Computed values

Si0.5Ge0.5(100) p(2×2) buckled-dimer surface with 9.8 H atoms nm⁻² adsorbed on the initially clean surface, reaction H(g) → H(surface), 1.23 nm² surface cell
functional: rev-vdW-DF2//r²SCAN+rVV10
remark: r2SCAN+rVV10 missed its lab check on metals; a rebuilt layer, which a real surface needn't reach; one random arrangement of the alloy
avg. reaction energy, zero to current coverage: -2.89 eV

originally adsorbate-free Si(111) in the (2×2) adatom/rest-atom reconstruction, with 2.6 F nm⁻² added by adsorption, reaction HF(g) → F(surface) + 1/2 H2(g), 1.53 nm² surface cell
functional: rev-vdW-DF2//r²SCAN+rVV10
remark: r2SCAN+rVV10 missed its lab check on metals; a rebuilt layer, which a real surface needn't reach
avg. reaction energy, zero to current coverage: -1.92 eV

GaN(10-10) whose top Ga and N atoms carry one NH2 and one H respectively, after Br has displaced 6.1 NH2 per nm², reaction NH2(surface) + HBr(g) → Br(surface) + NH3(g), 0.99 nm² surface cell
functional: r²SCAN+rVV10
remark: not checked against measurements
avg. reaction energy, zero to current coverage: -0.88 eV
mean ΔE_rxn from 4.1 nm⁻² up to this coverage: -0.49 eV

H-covered ZrN(100) at a coverage of 4.8 H atoms/nm², starting from the clean surface, reaction 1/2 H2(g) → H(surface), 0.84 nm² surface cell
functional: RPBE//r²SCAN+rVV10
remark: not checked against measurements; a rebuilt layer, which a real surface needn't reach
avg. reaction energy, zero to current coverage: 0.12 eV
mean ΔE_rxn from 2.4 nm⁻² up to this coverage: 0.22 eV